## Sc3Ga, (10-10)-oriented slab, about 11 Å thick, with iron in place of the outermost scandium
r2SCAN meta-GGA results
work function: 4.13 eV

## ScAg2In4 (P4/mmm)
r2SCAN-L results
N(E) within ~0.4 eV of EF: 0.373 states/eV per atom

## CaTiF6 (C2/m), (010) surface plane, film 11.6 angstroms in thickness
DFT-LDA results
surface energy per unit area: 0.62 J/m²

## Hf2ZrNbN4 (R-3m)
DFT (PBEsol) results
calculated Eg: 0.00 eV